Formula, Functional, Remark, Result
"H-transfer step from adsorbed MoO2(C2H5)Br to the Mo(110) surface, MoO2(C2H5)Br* → MoO2(C2H4)Br* + H*", harmonic transition-state theory on r²SCAN+rVV10//rev-vdW-DF2, the same calculation in rev-vdW-DF2 missed its lab check on barriers, "base-10 logarithm of the forward reaction rate constant in s⁻¹ at 200 °C 7.9; base-10 logarithm of the forward reaction rate constant in s⁻¹ at 300 °C 8.7; base-10 logarithm of the forward reaction rate constant in s⁻¹ at 400 °C 9.3; 300 °C reverse rate constant per site at unit coverages, log10(k/s⁻¹) 2.1"
elementary step RuCl2* + H* → RuCl* + HCl* on Ru(0001), harmonic transition-state theory on rev-vdW-DF2, "this method missed its lab check on barriers; only an estimate, as no saddle converged", "log10 of the forward rate constant in site⁻¹ s⁻¹ at 200 °C and unit coverages -4.5; log10 of the forward rate constant in site⁻¹ s⁻¹ at 300 °C and unit coverages -1.0; log10 of the forward rate constant in site⁻¹ s⁻¹ at 400 °C and unit coverages 1.4; 300 °C reverse rate constant per site at unit coverages, log10(k/s⁻¹) 11.9"